Computed values

Q: What does DFT-r2SCAN give for FeInTh2AsO5 in #11?
A: The bulk modulus B is 135 GPa.

Q: What does r2SCAN+U give for LiFe21O32 in #5?
A: The bulk modulus B is 171 GPa.

Task: estimate the DFT-r2SCAN result for InGeO in #132.
Answer: net magnetic moment μ 0.00 Bohr magnetons per atom

Q: What does DFT-r2SCAN give for TiV2Co9 in #164?
A: The formation energy from the elements is -0.08 eV/atom.

Task: estimate the r2SCAN+U+rVV10 result for iron(III) oxybromide in #29.
Answer: volume per atom 21.8 Å³/atom

Q: What does r2SCAN+rVV10 give for tetragonal stannous oxide?
A: The net magnetic moment μ is 0.00 Bohr magnetons per atom.

Task: estimate the r2SCAN+rVV10 result for SrNbVO6 in #14.
Answer: ρ 4.43 g/cc, formation energy ΔE_cp relative to the most competing phases 2 meV/atom and cohesion energy 6.44 eV/atom

Q: What does DFT-r2SCAN give for calcium indate in #63?
A: The formation energy from the elements is -2.25 eV/atom.

Task: estimate the DFT-r2SCAN result for SrRhAl in P3m1.
Answer: volume per atom 27.1 Å³/atom

Task: estimate the DFT-HSE06 result for Ag2Cu3O6 in #2.
Answer: net magnetic moment μ 0.09 Bohr magnetons per atom

Task: estimate the DFT-r2SCAN result for Sc2In2N3 in P4/mmm.
Answer: net magnetic moment μ 0.00 Bohr magnetons per atom

Task: estimate the r2SCAN+rVV10 result for AgCdGaTe3 in #8.
Answer: bulk modulus B 46 GPa